{"compound": "gaseous Zr(OMe)2", "system": "name: dimethoxozirconium", "method": "CCSD(T)//ωB97X-D3(BJ)", "remark": "not checked against measurements; a ground state's spin is unsure", "vertical ionization energy [eV]": 6.04, "adiabatic ionization energy (AIE) [eV]": 5.81, "EA_vert [eV]": 0.41, "EA_ad [eV]": 0.69}